First-principles data

At the r2SCAN+SOC level, tetragonal TiMnTe8 (P422, #89) shows a mean density of states in a window of roughly ±0.2 eV centred on EF of 0.425 states/eV per atom, a max. atomic spin moment ms of 4.108 μ_B and a highest atom-resolved orbital moment mL in absolute value of 0.019 μ_B.

According to LDA, hexagonal Zr6MnSn2 (P-62m, #189) (at 2 GPa) has a mean density of states in a window of roughly ±0.2 eV centred on EF of 1.113 states/eV per atom.

According to PBEsol+SOC, rhombohedral Cd6Au (R-3, #148) has a mean density of states in a window of roughly ±0.2 eV centred on EF of 0.298 states/eV per atom.

According to HSE06, Ag5Li3 (P4/mmm) (at 6 GPa) has a mean density of states in a window of roughly ±0.2 eV centred on EF of 0.251 states/eV per atom.